Computed values

formula; space group; theory; result
CdIr2Se4; Fd-3m; HSE06; "theoretical minimum vertical gap between the valence and conduction bands 1.75 eV; theoretical SOC-corrected band gap 1.63 eV"
Rb10LaIr9O30; R-3m; HSE06; theoretical minimum vertical gap between the valence and conduction bands 1.16 eV
LaTa3N6; P21/m; HSE06; "theoretical minimum vertical gap between the valence and conduction bands 1.48 eV; theoretical SOC-corrected band gap 1.47 eV"
Al2AsP; P-4m2; HSE06; theoretical minimum vertical gap between the valence and conduction bands 2.12 eV